First-principles data

CdZn₂S₂Se (P6₃mc) | HSE06 | cell volume per atom 22.8 Å^3/atom
intermetallic CaLaZnIn(110) surface (F-43m), thickness t = 8.0 Å | r2SCAN | computed energy band gap 0.00 eV
SbTeCl (P3m1), neutral chlorine vacancy, 27-atom simulation cell, with respect to the elemental phases | HSE06+D3(BJ) (remark: doubtful: it includes the strain energy of another functional's geometry) | formation energy E_f 2.40 eV
intermetallic TiCrIrZn(110) surface (F-43m), thickness t = 6.4 Å | PBEsol+DMFT | largest screened d-shell local moment in the paramagnetic phase 4.106 μB | max. instantaneous d moment 4.228 μB
Mg3LaY2Ir3 (Amm2), (010) surface, 18.8 Å film | PBEsol | DOS near EF (about ±0.2 eV) 0.469 states/eV per atom
Zn2Cd2S3Se (Pmm2) | PET-OMat-S (machine-learned potential) | cell volume per atom 23.9 Å^3/atom
intermetallic TiIn, film, in (001) orientation,, ~10 Å slab cut parallel to {10-10} of the hexagonal parent structure, with Ga occupying the outermost In sites | PBEsol+DMFT | largest screened d-shell local moment in the paramagnetic phase 0.666 μB | max. instantaneous d moment 1.747 μB | ratio of the quasiparticle effective mass to the band mass 1.514
La₆AsP₂Se₃ (C2/m), neutral arsenic self-interstitial, supercell size: 36 atoms | BEEF-vdW | DOS near EF (about ±0.4 eV) 0.427 states/eV per atom